Calculated properties

MeCHO adsorbed on amorphous SiO2 with 4.1 F per nm², coverage 0.69 per nm², intact by RPBE-D3//r2SCAN+rVV10 (remark: not checked against measurements; one small patch, and a learned potential made the glass; the surface is metastable, as it has a lower form; at best metastable, as a reacted form is lower in r2SCAN+rVV10) → adsorption energy (negative if bound) -0.33 eV